ZrPd (space group Cmcm); optB86b-vdW; net moment: 0.00 μB/atom
Nb5N4 (space group I4/m); r²SCAN; shear modulus: 132 GPa; Young's modulus: 346 GPa
Dy2SiO5 (space group C2/c), gap: HSE06, wavelength: 589, thickness: 500; an independent-particle absorption spectrum (r2SCAN, shifted to HSE06's gap) (remark: 4f levels left out); theoretical height of the onset of absorption above the band gap: 0.19 eV; refractive index at 589 nm: 1.80; birefringence at 589 nm: 0.025
Ti<sub>3</sub>GeO<sub>8</sub> (space group Cmmm); r2SCANh; volume: 10.0 Å³/atom
Mg2CdZnSe4 (space group I-42m); HSE06; lattice thermal conductivity in its best direction at 300 K by the Boltzmann equation in HSE06: 8.54 W/(m K); rise in the lattice thermal conductivity in HSE06 at 300 K with one isotope of each element: 4.06 %
AgTa<sub>3</sub>O<sub>8</sub> (space group Ibam); r²SCAN; lattice thermal conductivity in its best direction at 300 K by the Boltzmann equation in r2SCAN: 3.82 W/(m K)
CaAcZn<sub>2</sub> (space group Fm-3m); GGA-PBEsol; net moment: 0.00 μB/atom
Th<sub>2</sub>NiC<sub>2</sub> (space group I4/mmm); r²SCAN; shear modulus: 55 GPa; Young's modulus: 145 GPa
CaTm2O4 (space group Pnma); HSE06; energy of formation: -3.52 eV/atom
Sb2S3 (space group P21/c); HSE06+D3; energy of formation: -0.26 eV/atom; vs experiment: Sb2S3 (amorphous): formation enthalpy -147 kJ/mol (298 K)
ThNiAg (space group Cmcm); r²SCAN; bulk modulus: 100 GPa
Hg<sub>2</sub>CdS<sub>3</sub>(13-3) surface (space group Cc); r²SCAN; surface energy: 0.32 J/m2
PbTi<sub>2</sub>SnO<sub>6</sub> (space group P4/mmm); r²SCAN; volume: 12.1 Å³/atom
CaAl<sub>2</sub>O<sub>4</sub> (space group P2<sub>1</sub>/m); r2SCANh; theoretical band gap: 6.63 eV
Tl<sub>2</sub>In<sub>17</sub> (space group R-3m); r²SCAN; density: 7.35 g/cm³; cohesive energy: 2.34 eV/atom; states at Fermi level: 0.47 per eV per atom
BiIn<sub>4</sub>Se<sub>3</sub> (space group I4/mmm); r2SCAN+rVV10; energy of formation: -0.43 eV/atom
O3-NaCrO<sub>2</sub>; r2SCAN+U; shear modulus: 92 GPa; Young's modulus: 225 GPa
BaMg<sub>2</sub>P<sub>2</sub> (space group P-3m1); strained cells' levels (r2SCAN, without spin-orbit coupling); electrons' deformation potential: 3.4 eV
LiCdPO<sub>4</sub> (space group Pna2<sub>1</sub>); r²SCAN; bulk modulus: 78 GPa
RbBiS<sub>2</sub> (space group R-3m); AMSET without the carriers' screening of phonons (r2SCAN's bands fitted to HSE06's, with spin-orbit coupling); mobility of electrons at 900 K by AMSET: 8 cm²/(V s); peak power factor with electrons at 900 K by AMSET: 2.7 μW/(cm K²); Seebeck coefficient with 10¹⁹ electrons per cm³ at 900 K by AMSET: -338 μV/K; peak figure of merit with electrons at 900 K for an assumed lattice: 0.21; mobility of electrons at 900 K by AMSET along the second-best axis: 11 cm²/(V s); rate at which polar phonons scatter electrons in the pure crystal at 900 K: 527.6 per ps
Er4GaS2 (space group Cmcm); r2SCAN, harmonic; lowest optical phonon at Γ (negative if imaginary) by r2SCAN: 20 cm⁻¹; highest phonon at Γ without the LO shift by r2SCAN: 311 cm⁻¹; lowest phonon among the waves that double the cell (negative if imaginary) by r2SCAN: 18 cm⁻¹; most imaginary phonon (negative, or 0 if there is none) by r2SCAN: 0 cm⁻¹; top of the phonon spectrum by r2SCAN: 313 cm⁻¹; mean phonon frequency by r2SCAN: 156 cm⁻¹
InTa3N4 (space group Pm-3m); GGA-PBEsol; density: 13.40 g/cm³; energy above competing phases: 616 meV/atom; states at Fermi level: 0.53 per eV per atom
HoRh6Ge4 (space group P-6m2), (30-31) surface; r²SCAN; surface energy: 1.85 J/m2
CuZn<sub>2</sub>AlTe<sub>4</sub> (space group I-42m); r²SCAN; lattice thermal conductivity along a at 300 K by the Boltzmann equation in r2SCAN: 11.29 W/(m K); lattice thermal conductivity along b at 300 K by the Boltzmann equation in r2SCAN: 11.29 W/(m K); lattice thermal conductivity along c at 300 K by the Boltzmann equation in r2SCAN: 11.22 W/(m K); free path beyond which half of the heat is carried at 300 K by the Boltzmann equation in r2SCAN: 203.5 nm; mean lattice thermal conductivity with one isotope of each element at 300 K by the Boltzmann equation in r2SCAN: 11.55 W/(m K); share of the heat-carrying phonons' scattering that is by four-phonon collisions at 300 K by the Boltzmann equation in r2SCAN: 15.0 %